Computed values

Within rev-vdW-DF2, an ordered monolayer of the phosphonic acid C11H25O3P (R-PO(OH)2 → RPO3H* + ½ H2, R = undecyl) on (111) face of bare aluminum (packing density 4.15 molecules/nm², 2 per supercell) (remark: this kind of calculation missed its lab check) is found to have a monolayer thickness (from the uncoated surface's top atom to the molecules', not counting H) of 13.9 Å.
An ordered monolayer of the phosphonic acid C11H26NO3P (R-PO(OH)2 → RPO3H* + ½ H2, R = 11-aminoundecyl) on pristine (110) face of NiAl (packing density 4.33 molecules/nm², 1 per supercell) was studied in rev-vdW-DF2 (remark: this kind of calculation missed its lab check), where its monolayer thickness (from the uncoated surface's top atom to the molecules', not counting H) equals 15.2 Å.
An ordered monolayer of the thiol C11H25NS (R-SH → RS* + H*, R = 11-aminoundecyl, H* on a surface anion) on bare rutile SnO2(110) (packing density 3.11 molecules/nm², 2 per supercell) was studied in rev-vdW-DF2 (remark: this kind of calculation missed its lab check; sensitive to the slab's thickness), where its monolayer thickness (from the uncoated surface's top atom to the molecules', not counting H) equals 10.0 Å.
An ordered monolayer of the aminosilane C10H12F5NSi (O-H* + R-SiMe2(NMe2) → O-SiMe2R* + HNMe2, R = pentafluorophenyl) on hydroxylated α-Al2O3(0001), with 15.3 bridging OH per nm² (2.04 molecules per nm², 2 per cell) was studied in rev-vdW-DF2 (remark: this kind of calculation missed its lab check), where its monolayer thickness (from the uncoated surface's top atom to the molecules', not counting H) equals 5.7 Å.
An ordered monolayer of the thiol C18H38S (R-SH → RS* + ½ H2, R = octadecyl) on pristine (110) face of RuAl (packing density 3.99 molecules/nm², 1 per supercell) was studied in rev-vdW-DF2 (remark: this kind of calculation missed its lab check; r2SCAN+rVV10's magnetism here may be an artefact), where its monolayer thickness (from the uncoated surface's top atom to the molecules', not counting H) equals 18.0 Å.
An ordered monolayer of the sulfonic acid C12H26O3S (R-SO3H → RSO3* + H*, R = dodecyl, H* on a surface anion) on pristine (10-10) face of GaN (packing density 2.43 molecules/nm², 2 per supercell) was studied in rev-vdW-DF2 (remark: this kind of calculation missed its lab check), where its monolayer thickness (from the uncoated surface's top atom to the molecules', not counting H) equals 9.5 Å.
Within rev-vdW-DF2, an ordered monolayer of the carboxylic acid C8H8O2 (R-COOH → RCOO* + ½ H2, R = benzyl) on (111) face of bare rhodium (packing density 4.6 molecules/nm², 2 per supercell) (remark: this kind of calculation missed its lab check) is found to have a monolayer thickness (from the uncoated surface's top atom to the molecules', not counting H) of 7.5 Å.
An ordered monolayer of the thiol C18H38S (R-SH → RS* + ½ H2, R = octadecyl) on (110) face of bare copper (packing density 5.58 molecules/nm², 1 per supercell) was studied in rev-vdW-DF2 (remark: this kind of calculation missed its lab check; without the metal adatoms that real thiolates bind), where its monolayer thickness (from the uncoated surface's top atom to the molecules', not counting H) equals 23.0 Å.
Within rev-vdW-DF2, an ordered monolayer of the carboxylic acid C7H6O2 (R-COOH → RCOO* + H*, R = phenyl, H* on a surface anion) on bare MgO(100) (3.25 molecules per nm², 2 per cell) (remark: this kind of calculation missed its lab check) is found to have a monolayer thickness (from the uncoated surface's top atom to the molecules', not counting H) of 5.8 Å.
Within rev-vdW-DF2, an ordered monolayer of the amine C6H7N (R-NH2 → RNH2*, R = phenyl) on bare Ir(111) (4.49 molecules per nm², 2 per cell) (remark: this kind of calculation missed its lab check; not every molecule is bonded to the surface) is found to have a monolayer thickness (from the uncoated surface's top atom to the molecules', not counting H) of 5.9 Å.
An ordered monolayer of the amine C10H6F17N (R-NH2 → RNH2*, R = 1H,1H,2H,2H-perfluorodecyl) on (111) face of bare gold (packing density 3.43 molecules/nm², 1 per supercell) was studied in rev-vdW-DF2 (remark: this kind of calculation missed its lab check; without the herringbone reconstruction), where its monolayer thickness (from the uncoated surface's top atom to the molecules', not counting H) equals 13.4 Å.
An ordered monolayer of the amine C4H11N (R-NH2 → RNH2*, R = butyl) on bare β-Mo2N(001) (3.69 molecules per nm², 2 per cell) was studied in rev-vdW-DF2 (remark: this kind of calculation missed its lab check; r2SCAN+rVV10's magnetism here may be an artefact), where its monolayer thickness (from the uncoated surface's top atom to the molecules', not counting H) equals 5.7 Å.